Calculated properties

hexagonal AsMnNb in P-62m, No. 189 / PBEsol+SOC (remark: not the ground state; doubtful: the cell's symmetry or starting geometry may have kept it from a lower structure) / density of states within about 0.2 eV of the Fermi level: 0.647 states/eV per atom / largest spin moment on one atom: 1.423 μB / largest orbital moment on one atom, in size: 0.017 μB